r²SCAN gives Hf2PbB (P6_3/mmc, hexagonal) a calculated Eg of 0.00 eV.
PBEsol predicts that SiC: 4H-SiC with 1 C, 1 N and 1 O added, and 2 Si removed, structure 1d9994 has an E − E_initial of -0.40 eV.
r2SCAN, with faces that PET-OMat relaxed and DFT didn't predicts that double perovskite Ba2MgTeO6 has a formation energy ΔEf of a 5 nm nanocrystal, based on slabs optimized with a machine-learning force field alone of -2.418 eV per atom.
r²SCAN predicts that Ca2MgTeO6 (P-1, triclinic) has a heat of formation of -2.48 eV per atom.